Calculated properties

According to r²SCAN, a (121)-oriented surface of CaMg5Zn2 (Immm, no. 71) has a work function φ of 3.65 eV. According to r²SCAN, the (312) surface of TiW7 (P4/mmm) has a work function φ of 4.18 eV. According to r²SCAN, the (11-22) surface of Mn4FeGe3 (P-31m) has a work function φ of 4.32 eV. According to r²SCAN, a (10-10)-oriented surface of Hf5Ge3 (P6_3/mcm, no. 193) has a work function φ of 4.39 eV. At the r²SCAN level, a (103)-oriented surface of SrMg5Si2 (Immm, no. 71) shows a work function φ of 3.90 eV. According to r²SCAN, the (110) surface of Hf3Rh2C2 (I4/mmm) has a work function φ of 4.07 eV. At the r²SCAN level, the (0001) surface of Y5Pb3 (P63/mcm) shows a work function φ of 2.72 eV. At the r²SCAN level, a (112)-oriented surface of SrCd2Ga2 (I4/mmm, no. 139) shows a work function φ of 3.88 eV.